{"compound": "CdBeS2", "space_group": "P-4m2", "system": "at 600 K", "method": "r²SCAN", "median MFP of heat-carrying phonons [nm]": 26, "median vg (heat carriers) [km s⁻¹]": 2.7, "median heat-carrier lifetime [ps]": 11}